Simulation summary

Ag₂Al₂SSe₃ (C2)
functional: DFT-r2SCAN
remark: doubtful
reciprocal of the direction-averaged inverse hole effective mass: 0.589 mₑ

Pd₂AuSn₄ (R-3m)
functional: DFT-PBEsol
remark: without LO-TO splitting
highest-frequency Γ mode without LO–TO splitting: 180 1/cm

NbRu2RhAl2 (P4mm)
functional: DFT (LDA)
mean density of states in a window of roughly ±0.2 eV centred on EF: 0.496 states/eV per atom

NbW₂Rh₃Al₆ (Cmmm)
functional: DFT-PBEsol
incompressibility: 190 GPa

IrIn₃(110) (Pnma), 5.5 Å thick
functional: DFT-HSE06
mean density of states in a window of roughly ±0.2 eV centred on EF: 0.291 states/eV per atom

InAl₄N₅(100) (I-4), 7.1 Å thick
functional: DFT-PBEsol
surface energy σ: 3.39 J m-2

SrLaAuIn (F-43m), Ca on the La site, 1-in-8 replacement
functional: DFT-r2SCAN
lattice constant a: 7.784 angstrom
⟨dNN⟩ (dopant site, 8-fold coordination): 3.413 angstrom
volumetric strain based on volume per atom: -0.359 %

RbSr2TaO5 (Immm), (100) surface, 8.0 Å film
functional: r²SCAN+rVV10
surface energy σ: 1.00 J m-2

La₃RhPt₂In₃ (P31m), Sn on the In site, 1-in-9 replacement
functional: SevenNet-0 (machine-learned potential)
energy of substitution: -0.50 eV

Ba₂AuCu(010) (Amm2), 9.1 Å thick
functional: HISS
remark: doubtful
mean density of states in a window of roughly ±0.2 eV centred on EF: 0.694 states/eV per atom

BaPt₂AsSb (P2₁/m)
functional: r²SCAN-L
remark: doubtful
mean density of states in a window of roughly ±0.2 eV centred on EF: 0.480 states/eV per atom

SnC₂Si₅ (P-42m)
functional: PET-OMAD-S (machine-learned potential)
remark: doubtful: it relaxed to a cell whose proportions differ from the given one's by over 8%
mean atomic volume: 15.6 A^3/atom

TaV₅W₄(110) (P4/mmm), 8.7 Å thick
functional: DFT-HSE06
calculated E_gap: 0.00 eV

CsTiO6I (P312), (11-20) surface, 5.2 Å film
functional: DFT-HSE06
surface energy σ: 0.44 J m-2

HfZrTiPtS8 (P2/m)
functional: r²SCAN+D3(BJ)
photon energy at which the absorption coefficient reaches 10 μm⁻¹: 1.312 eV
reflectance at 589 nm: 37.30 %
refractive index at a wavelength of 589 nm: 3.994
extinction coefficient at 589 nm: 0.735
refractive index at a wavelength of 193 nm: 2.016
extinction coefficient at 193 nm: 1.593

Nb₃GaC₂ (P6₃/mmc), Sc on the Nb site (3-fold site), 1-in-24 replacement
functional: DFT-r2SCAN
mean density of states in a window of roughly ±0.4 eV centred on EF: 0.316 states/eV per atom